Computed values

- the gas-phase dissociation SnClBr → SnCl + Br: CCSD(T)//ωB97X-D3(BJ) (remark: not checked against measurements) bond dissociation energy at 0 K 3.33 eV
- gas-phase dissociation Hf(MeCp)2Me → Hf(MeCp)Me + MeCp: PBE0-D3(BJ)//ωB97X-D3(BJ) (remark: not checked against measurements) bond dissociation energy at 0 K 4.67 eV
- vapor-phase elimination of atomic Cl from MoCl(CO)3 to give Mo(CO)3: CCSD(T)//ωB97X-D3(BJ) (remark: not checked against measurements) bond dissociation energy at 0 K 3.59 eV
- dissociation of gaseous Si(OH)2 into Si(OH) and OH: ωB97M-V//ωB97X-D3(BJ) (remark: not checked against measurements) bond dissociation energy at 0 K 5.42 eV